Simulation summary

N-decorated O vacancy near the interface of amorphous Al2O3 on amorphous InGaZnO4 (d_int = 5.1 Å (in a-Al2O3, from interface #2)) was studied in r2SCAN (remark: one site in one model; the glass itself may hold the carrier; the defect moves or rebonds away from this site; a nearby site is lower; a lower state of another sort isn't counted; includes a wider rearrangement of the stack; an unsure charge correction; the same calculation in HSE06 missed its lab check), where its trap energy E_T − E_V for the +5/+4 transition, with respect to the a-InGaZnO4 valence band equals 0.49 eV and its trap energy E_T − E_V for the +4/0 transition, with respect to the a-InGaZnO4 valence band equals 1.35 eV.
Within HSE06, a near-interface O vacancy with 2 N substituting for 2 adjacent O in model 2 of a-SiO2 on a-InGaZnO4 (d_int = 1.3 Å (in a-InGaZnO4, from interface #2)) (remark: one site in one model; one charge is only metastable; the glass itself may hold the carrier; a nearby site is lower; a lower state of another sort isn't counted; the defect moves or rebonds away from this site; includes a wider rearrangement of the stack; this method missed its lab check) is found to have a trap energy E_T − E_V for the +3/+2 transition, with respect to the a-InGaZnO4 valence band of 2.88 eV.